First-principles data

orthorhombic HfZrN in Cmmm / r2SCAN / net magnetic moment 0.00 μB/atom
SrBi2 in Cmcm / r2SCAN / net magnetic moment 0.00 μB/atom
cubic Y₂RhIr in Fm-3m / PBEsol / net magnetic moment 0.00 μB/atom
double perovskite Cs₂AgAuCl₆ in I4/mmm / HSE06 / net magnetic moment 0.00 μB/atom
NpTcB4 in Cmmm / r2SCAN / net magnetic moment 0.00 μB/atom
monoclinic Bi₂ThO₅ in C2/m / r2SCAN / net magnetic moment 0.00 μB/atom
monoclinic CaBr₂Cl₄ in P2/m / r2SCAN / net magnetic moment 0.00 μB/atom
orthorhombic CsScO₂ in Pna2₁ / r2SCAN / net magnetic moment 0.00 μB/atom
tetragonal K₂TlAlTe₄ in I-42m / PBEsol / net magnetic moment 0.00 μB/atom
LiCaPd in Pnma / PBEsol / net magnetic moment 0.00 μB/atom
orthorhombic CsSrAs in Pnma / HSE06+D3 / net magnetic moment 0.00 μB/atom
tetragonal YBiO₂Se in I4mm / r2SCAN / net magnetic moment 0.00 μB/atom
orthorhombic PbMoO₄ in Pmn2₁ / r2SCAN / net magnetic moment 0.00 μB/atom
orthorhombic BrF₃ in Cmc2₁ / r2SCAN / net magnetic moment 0.00 μB/atom
monoclinic NbW₂Te₃ in P2₁/m / r2SCAN+rVV10 / net magnetic moment 0.00 μB/atom
orthorhombic Li₃NbO₄ in Fmm2 / r2SCAN+rVV10 / net magnetic moment 0.00 μB/atom
cubic ThSi in Fm-3m / r2SCAN / net magnetic moment 0.00 μB/atom
Tl-1212 TlBa₂YCu₂O₇ / r2SCAN+rVV10 / net magnetic moment 0.00 μB/atom
β-Ga₂Se₃ / r2SCAN / net magnetic moment 0.00 μB/atom
trigonal CdAlBr₄ in P-3 / LDA / net magnetic moment 0.00 μB/atom
Sc4Os7Ge6 in Im-3m / r2SCAN / net magnetic moment 0.07 μB/atom
alpha-PbSnF₄ / r2SCAN+rVV10 / net magnetic moment 0.00 μB/atom
monoclinic NaAlMo₂O₈ in C2/c / r2SCAN / net magnetic moment 0.00 μB/atom
orthorhombic K₂Pd₃Se₄ in Fddd / r2SCAN / net magnetic moment 0.00 μB/atom